{"compound": "Ag6ZnGa", "space_group": "P4/mmm", "system": "Cd substituting for Ga, 1 in 4", "method": "PET-OMAD-S (machine-learned potential)", "substitutional energy [eV]": -0.11}
{"compound": "trigonal Se", "system": "substitutional Cu dopant, 5.56% Cu-doped", "method": "HSE06", "calculated largest Eg near the Fermi energy [eV]": 0.493, "calculated occupied-unoccupied gap [eV]": 0.000, "experimental value": "undoped Se (hexagonal, P3121): band gap 1.74 eV (300 K, direct)"}
{"compound": "(110)-oriented Co2NiAl3 surface", "space_group": "P4/mmm", "system": "8.0 Å thick", "method": "HSE06", "calculated band gap [eV]": 0.00}
{"compound": "CaCoGa4", "space_group": "P2_1/m", "system": "neutral Ca interstitial, 24-site supercell, all Δμ = 0 relative to the elemental phases", "method": "r2SCAN+rVV10", "remark": "doubtful: it includes the strain energy of another functional's geometry", "ΔEf [eV]": 1.17}
{"compound": "(11-20)-oriented Sr2CoCuP2 surface", "space_group": "P-6m2", "system": "5.9 Å thick", "method": "HSE12s", "maximum spin magnetic moment on a single atom [μ_B]": 1.934}
{"compound": "PdPt3Te5Se3", "space_group": "R3", "method": "MACE-MPA-0 (machine-learned potential)", "Hill-averaged shear modulus GH [GPa]": 25.45, "Hill Young's modulus EH [GPa]": 68.52, "frequency of the highest optical mode at Γ in the computed cell [cm⁻¹]": 154.0, "mixing energy relative to PdPt3Se8 and PdPt3Te8 in the R-3 structure [meV/atom]": -11.78, "Poisson's ratio (Hill)": 0.346, "polycrystalline longitudinal elastic wave velocity vl [km s⁻¹]": 3.396}
{"compound": "LaPd4Ga", "space_group": "Cmmm", "system": "Pb substituting for Ga, 1 in 6", "method": "HSEsol", "average DOS within approximately ±0.4 eV of the Fermi level [states/eV per atom]": 0.281}
{"compound": "Ti2Pt9In", "space_group": "P4/mmm", "system": "neutral In on the Pt site (site 2 of 4), supercell size: 24 atoms", "method": "HSE06", "average DOS within approximately ±0.4 eV of the Fermi level [states/eV per atom]": 0.352}
{"compound": "(100)-oriented Y2RhSn surface", "space_group": "P2_1/m", "system": "17.4 Å thick", "method": "HISS", "calculated band gap [eV]": 0.00}
{"compound": "Co3IrGa4", "space_group": "Pmmm", "method": "optB86b-vdW", "average DOS within approximately ±0.4 eV of the Fermi level [states/eV per atom]": 0.529, "spin polarisation near the Fermi level [%]": 10.30, "maximum spin magnetic moment on a single atom [μ_B]": 0.280}
{"compound": "(10-10)-oriented Ca3RhGa3Ge2 surface", "space_group": "P-62m", "system": "17.8 Å thick", "method": "r2SCAN", "vacuum work function [eV]": 2.95}
{"compound": "AuNiBi2", "space_group": "P-3m1", "system": "neutral Bi on the Ni site, supercell size: 36 atoms", "method": "HSE06", "average DOS within approximately ±0.4 eV of the Fermi level [states/eV per atom]": 0.352}
{"compound": "Ru3Co6Cu5", "space_group": "P3m1", "method": "r2SCAN", "remark": "doubtful", "E_f [eV per atom]": 0.16}
{"compound": "TiNbMoCu", "space_group": "F-43m", "method": "AM05", "average DOS within approximately ±0.4 eV of the Fermi level [states/eV per atom]": 0.897}
{"compound": "SrPd2ZnGa", "space_group": "I-4m2", "system": "neutral Zn vacancy, 25-atom cell", "method": "r2SCAN", "average DOS within approximately ±0.4 eV of the Fermi level [states/eV per atom]": 0.421}
{"compound": "BaMg2Au", "space_group": "R3m", "system": "Pd atom occupying an Au lattice site, 1-in-8 replacement", "method": "TM", "remark": "doubtful: it includes the strain energy of another functional's geometry", "substitutional energy [eV]": 0.06}